Computed values

crystal & symmetry & system & method & remark & result \\
\hline
SiO$_{2}$ (amorphous) & - & one H2O molecule, most stable site in a single supercell, center 2.75 Å from the nearest unperturbed host atom, shortest guest–host distance d(H–O) = 1.89 Å, static & r2SCAN+rVV10 & a learned potential made the glass & harmonic wavenumber of the guest with the glass held still (highest mode) 3810 cm-1; harmonic wavenumber of the guest with the glass held still (2nd highest mode) 3710 cm-1; harmonic wavenumber of the guest with the glass held still (3rd highest mode) 1630 cm-1; harmonic wavenumber of the guest with the glass held still (4th highest mode) 440 cm-1; harmonic wavenumber of the guest with the glass held still (5th highest mode) 410 cm-1; harmonic wavenumber of the guest with the glass held still (6th highest mode) 370 cm-1 \\
InGaZnO$_{4}$ & P2/m, monoclinic & P-on-O substitution ($\mathrm{P_{O}}$), ordered cation arrangement, at the O site with 2 Ga and 2 Zn nearest neighbours, mean distance 2.03 Å, net magnetization 0 μB in charge state +1 and 1 μB in charge state 0, metastable structure in charge state +1 & HSE06 & one charge is never the lowest (negative U); one vibration describes it poorly; from an extrapolated curve; such barriers missed their lab check, and real ones can be far lower & Marcus capture barrier (electron capture at charge +1) 0.18 eV \\